DFT results

DFT-HSE06 predicts that Hf substituting for Ti in Ti₂VMo₂ (#166) (1/14 substitution) has a ΔE_sub of 0.49 eV.
MACE-MPA-0 (machine-learned potential) gives Cd substituting for Zn (site 1 of 6) in AgZn₃InS₅ (#1) (1/12 substitution) a ΔE_sub of 0.40 eV.
r²SCAN+SOC gives Se substituting for S (site 2 of 2) in CdHgS₂ (#33) (1/16 substitution) (remark: doubtful: it includes the strain energy of another functional's geometry) a ΔE_sub of 0.08 eV.
DFT-r2SCAN predicts that Li substituting for Zn (next to 2 Au, 6 Mg and 2 Zn) in Mg₃Au₂Zn₄ (#12) (1/16 substitution) has a ΔE_sub of -0.18 eV.
SevenNet-l3i5 (machine-learned potential) gives P substituting for Se in Cu₂PdGeSe₄ (#121) (1/16 substitution) a ΔE_sub of 0.44 eV.
DFT-HSE06 predicts that H substituting for N (site 2 of 3) in Nb₄VN₅ (#187) (1/20 substitution) has a ΔE_sub of 4.82 eV.
DFT-PBEsol predicts that Ni substituting for Nb in AlB2-type niobium diboride (1/8 substitution) (remark: doubtful) has a ΔE_sub of 2.46 eV.
DFT-HSE06 gives Pd substituting for Pt (site 2 of 3) in La₃Pt₄ (#148) (1/16 substitution) a ΔE_sub of 0.38 eV.
DFT-PBEsol gives C substituting for N in SrIrBN (#129) (1/8 substitution) a ΔE_sub of 3.69 eV.
r²SCAN-L gives Se substituting for P in BaCu₄P₂ (#12) (1/10 substitution) (remark: doubtful: it includes the strain energy of another functional's geometry) a ΔE_sub of -0.35 eV.
N12 predicts that Ti substituting for Ta in TaW₇ (#115) (1/4 substitution) (remark: doubtful: it includes the strain energy of another functional's geometry) has a ΔE_sub of -0.07 eV.
MACE-MPA-0 (machine-learned potential) gives Ta substituting for Sc in ScNiZn₄ (#51) (1/4 substitution) a ΔE_sub of 1.71 eV.
MACE-MPA-0 (machine-learned potential) predicts that As substituting for Si in CaCo₂SiGe (#107) (1/5 substitution) has a ΔE_sub of -0.12 eV.
r²SCAN+rVV10 predicts that Ti substituting for vanadium (site 2 of 2) in Sc₃VO₆ (#148) (1/4 substitution) has a ΔE_sub of -1.44 eV.
PET-OMat-S (machine-learned potential) gives In substituting for Se in Gd5Se2O10Br3 (C2/m) (1 in 4) a ΔE_sub of -0.14 eV.
DFT-PBEsol gives As substituting for N in CuPN₂ (#122) (1/20 substitution) (remark: doubtful: the cell isn't fully relaxed) a ΔE_sub of 3.40 eV.
mBEEF predicts that Ta substituting for Y in yttrium orthoaluminate perovskite (1/8 substitution) (remark: doubtful: it includes the strain energy of another functional's geometry) has a ΔE_sub of 7.24 eV.
DFT (LDA) predicts that Al substituting for S (site 2 of 3) in titanium trisulfide (#11) (1/24 substitution) (remark: doubtful: it includes the strain energy of another functional's geometry) has a ΔE_sub of 0.85 eV.
DFT (LDA) gives Ge substituting for Pb in tetragonal PbTiO3 (P4mm) (1 in 8) (remark: doubtful: it relaxed to a cell whose proportions differ from the given one's by over 8%) a ΔE_sub of 0.52 eV.
PET-OMat-S+D3(BJ) (machine-learned potential) gives S substituting for Br (site 1 of 3) in Rb₂CuBr₃ (#62) (1/24 substitution) a ΔE_sub of 1.91 eV.
SevenNet-0 (machine-learned potential) gives Pb substituting for Sc in thortveitite-type scandium disilicate (1/6 substitution) a ΔE_sub of 6.78 eV.
DFT-PBEsol predicts that Mg substituting for Ti (next to 4 Co, 1 Ir and 9 Ti) in Ti4IrCo (P4/mmm) (1 in 16) has a ΔE_sub of 1.47 eV.
rVV10 gives Sn substituting for Bi in BiCrS3 (P-1) (1 in 6) a ΔE_sub of -0.31 eV.
DFT-r2SCAN gives Hf substituting for vanadium (site 3 of 5) in V₁₁Ru (#12) (1/22 substitution) (remark: doubtful: it includes the strain energy of another functional's geometry) a ΔE_sub of 0.99 eV.